{"formula": "wurtzite zinc monoxide", "sg": "P6_3mc", "case": "Zn-site Si paired with a Zn vacancy defect, charge +2, spin 1, about Cs symmetry, nucleus: Zn with 4 O at 1.93 to 2.01 Å, 2.01 Å from the atom with the most spin, mean of 2 alike", "xc": "r2SCAN on HSE06 geometries", "remark": "the isotropic part lacks core polarization", "isotropic ⁶⁷Zn hyperfine coupling a [MHz]": -9.88, "axial ⁶⁷Zn hyperfine coupling b (A∥ = a + 2b) [MHz]": 1.33}
{"formula": "indium gallium zinc oxide", "sg": "P2/m", "case": "Ga-site Cr, Ga and Zn ordered in rows, charge +1, spin 1, about Cs symmetry, nucleus: Zn with 4 O at 1.96 to 2.01 Å, 3.23 Å from the atom with the most spin, mean of 2 alike", "xc": "DD-PBE0 on HSE06 geometries", "remark": "the isotropic part lacks core polarization", "isotropic ⁶⁷Zn hyperfine coupling a [MHz]": 2.80, "axial ⁶⁷Zn hyperfine coupling b (A∥ = a + 2b) [MHz]": 0.21}